Simulation summary

With PBEsol on HSE06 geometries, we obtain for interstitial H in cubic Y2O3 (Ia-3) (charge 0, spin 1/2, about C3 symmetry, nucleus: Y with 6 O at 2.25 to 2.33 Å, 4.43 Å from the atom with the most spin, mean of 3 alike) (remark: this charge is never the stable one; the isotropic part lacks core polarization) an isotropic hyperfine constant a of yttrium-89 of -2.47 MHz and an A_dip(⁸⁹Y) (A∥ = A_iso + 2A_dip) of -0.29 MHz.